Hg2PbSeTe2 [I4/mmm] / PBEsol / lowest optical phonon at the zone centre (negative if imaginary) 23.91 cm⁻¹
Sn2Rh [Fm-3m] / MACE-MPA-0 (machine-learned potential) / lowest optical phonon at the zone centre (negative if imaginary) 125.4 cm⁻¹
Al7NiRh2Ru4 [C2/m] / PBEsol / lowest optical phonon at the zone centre (negative if imaginary) 143.1 cm⁻¹
SnNiLa2 [Pnma] / PBEsol / lowest optical phonon at the zone centre (negative if imaginary) 47.65 cm⁻¹
Ti5TaC4 [P3m1] / MACE-MPA-0 (machine-learned potential) / lowest optical phonon at the zone centre (negative if imaginary) -70.98 cm⁻¹
Al3Co2Mn [P4/mmm] / SevenNet-l3i5 (machine-learned potential) / lowest optical phonon at the zone centre (negative if imaginary) 137.2 cm⁻¹
Ac2SeH4 [R-3m] / SevenNet-0 (machine-learned potential) / lowest optical phonon at the zone centre (negative if imaginary) 57.43 cm⁻¹
B3AlAs4 [Amm2] / PET-OMat-S (machine-learned potential) / lowest optical phonon at the zone centre (negative if imaginary) 87.00 cm⁻¹
MoWLu2 [P4mm] / MACE-MPA-0 (machine-learned potential) / lowest optical phonon at the zone centre (negative if imaginary) 55.04 cm⁻¹
Sc4PTe4 [I4/m] / PET-OMat-S (machine-learned potential) / lowest optical phonon at the zone centre (negative if imaginary) 67.63 cm⁻¹
TiZrHfO6 [I4mm] / MACE-MPA-0 (machine-learned potential) / lowest optical phonon at the zone centre (negative if imaginary) -155.5 cm⁻¹
Bi4Rh3CoS4 [R3] / PET-OMat-S (machine-learned potential) / lowest optical phonon at the zone centre (negative if imaginary) 74.38 cm⁻¹